Calculated properties

CuZrSbO₅ in P1 / r2SCAN+rVV10 (remark: the magnetic order is undecided) / largest atomic magnetic moment: 0.60 Bohr magnetons / μ_0M_s: 0.00 T / absolute spin polarisation at the Fermi level: 0.00 %
Sr₂FeAuS₄ in P-1 / r2SCAN meta-GGA / largest atomic magnetic moment: 3.39 Bohr magnetons / μ_0M_s: 0.00 T / min(E_non-FM) − E_FM: -463 meV per magnetic atom
Ti₁₅FeC₁₆ in Im-3m / r2SCAN meta-GGA (remark: the magnetic order is undecided) / largest atomic magnetic moment: 2.36 Bohr magnetons / μ_0M_s: 0.09 T / absolute spin polarisation at the Fermi level: 17 % / min(E_non-FM) − E_FM: 0.0 meV per magnetic atom
Sc₂Ge in Pnma / r2SCAN meta-GGA / largest atomic magnetic moment: 0.51 Bohr magnetons / μ_0M_s: 0.35 T / absolute spin polarisation at the Fermi level: 2 % / min(E_non-FM) − E_FM: 33 meV per magnetic atom
Ni₂InAlO₅ in C2/m / HSE06 hybrid DFT (remark: the magnetic order is undecided) / largest atomic magnetic moment: 1.73 Bohr magnetons / μ_0M_s: 0.00 T / min(E_non-FM) − E_FM: -49 meV per magnetic atom
Zn₂MnSnO₆ in C2 / r2SCAN+U+rVV10 (remark: the magnetic order is undecided) / largest atomic magnetic moment: 2.64 Bohr magnetons / μ_0M_s: 0.08 T / min(E_non-FM) − E_FM: -1 meV per magnetic atom
Cr₂SiOSe₄ in P-1 / r2SCAN+rVV10 (remark: the magnetic order is undecided) / largest atomic magnetic moment: 3.32 Bohr magnetons / μ_0M_s: 0.43 T / absolute spin polarisation at the Fermi level: 93 % / min(E_non-FM) − E_FM: 0.0 meV per magnetic atom
V₃In₂Sn₅ in Amm2 / r2SCAN meta-GGA / largest atomic magnetic moment: 2.54 Bohr magnetons / μ_0M_s: 0.00 T / absolute spin polarisation at the Fermi level: 0.00 % / min(E_non-FM) − E_FM: -237 meV per magnetic atom